Simulation summary

With MACE-MPA-0 (machine-learned potential), we obtain for ZrAl₂BaO₆ (R32) an atomic volume of 11.2 Å³ per atom. With r²SCAN, we obtain for NiCo₂Ti₃Si₃ (Cm) ((001)-plane biaxial strain: -0.75%) an atomic volume of 14.2 Å³ per atom. Calculations on RuSi₂ (P4/mmm) with WC yield an atomic volume of 14.3 Å³ per atom. With LDA, we obtain for Al₅Co₂Ta (I4/mmm) an atomic volume of 13.2 Å³ per atom. Calculations on InGeP (R3m) with PET-OMat-S (machine-learned potential) yield an atomic volume of 23.8 Å³ per atom. Calculations on Co₈Fe₂WV (P-4m2) with MACE-MPA-0 (machine-learned potential) yield an atomic volume of 11.8 Å³ per atom. With PET-OMAD-S (machine-learned potential), we obtain for Cu₄B₄TeSSe₆ (P1) an atomic volume of 16.7 Å³ per atom. With r²SCAN, we obtain for CdFe₂Ti (P4/mmm) (remark: doubtful) an atomic volume of 15.1 Å³ per atom. With CHGNet 0.3.0 (machine-learned potential), we obtain for MoSr₂O₅ (C2) an atomic volume of 18.0 Å³ per atom. Calculations on HgRbCsTe (P4/nmm) with GGA-PBEsol yield an atomic volume of 40.3 Å³ per atom. With SevenNet-0 (machine-learned potential), we obtain for Pb₃SnIn₂Fe₆ (Imm2) (remark: not the ground state) an atomic volume of 19.6 Å³ per atom. With LDA, we obtain for SnBr₂ (P4₂/mnm) an atomic volume of 34.8 Å³ per atom.